First-principles data

r²SCAN predicts that K3Sr2P in P-3m1, no. 164 has a calculated band-gap energy of 0.00 eV.
GGA-PBEsol predicts that the (001) facet of CaTi2NbIn2 in P4/mmm, no. 123 has a γ_surf of 1.05 J/m2.
r²SCAN gives C11b NbSi2 in I4/mmm a total magnetic moment per atom of 0.00 μB/atom.
DD-r²SCANH with spin-orbit coupling predicts that Ba2Y2O5 in C2/m, no. 12 has a DD-r2SCANH minimum direct gap minus fundamental gap of 0.17 eV.
an independent-particle absorption spectrum (r²SCAN+rVV10, shifted to HSE06's gap) predicts that DyHS in P63/mmc (remark: 4f levels left out) has a calculated blueshift of the optical absorption onset from the electronic band gap of 0.08 eV, a Δn at 589 nm of 0.126 and a 589 nm refractive index of 2.76.
r²SCAN predicts that ReBe3 in Pm-3m, no. 221 has an average volume per atom of 9.6 A^3/atom.
HSE06 with spin-orbit coupling where it matters, at 300 K predicts that InGePS in P63mc has a HSE06 electron DOS mass of 2.25 mₑ.
r²SCAN+rVV10 gives CdZn2I6 in Fdd2, no. 43 (temperature: 300) a κ_L along c at 300 K (r2SCAN-BTE) of 0.15 W/(m K).
r²SCAN gives the (11-1) facet of ordered ZnI1.5Br1.5 in C2, no. 5 a γ_surf of 0.13 J/m2.
Boltzmann equation in r²SCAN gives Mg3Ga2SiO8 in P4332, no. 212 (temperature: 300) an average κ_L at 300 K (BTE, r2SCAN) of 29.48 W/(m K), a r2SCAN phonon thermal conductivity κ_ph in the direction of poorest heat conduction at 300 K of 29.5 W/(m K), a κ_ph anisotropy ratio (max/min, 300 K, r2SCAN-BTE) of 1.00, a mean relative phonon linewidth at 300 K (BTE, r2SCAN) of 0.72 % and a wave-like tunneling fraction of the lattice thermal conductivity at 300 K from the Boltzmann transport equation with r2SCAN of 4.68 %.
r²SCAN predicts that La3Ni2B2N3 in I4/mmm, no. 139 has a shear elastic modulus of 72 GPa and a tensile modulus of 187 GPa.
r²SCAN gives the (211) facet of Cr3Al2Ge4 in Pmmn, no. 59 a γ_surf of 1.28 J/m2.